N-substituted O site in an a-SiO₂ stack with TaN(001) electrodes on both sides and 4.0 more O per square nanometre, 9.5 Å from the electrode's outer plane at interface 1, in the amorphous SiO2, at a site bonded to 2 Si, 8.0×10¹³ per cm² by r2SCAN meta-GGA (remark: one site in one model) → length of the shortest bond formed by the N atom, with Si 1.620 angstrom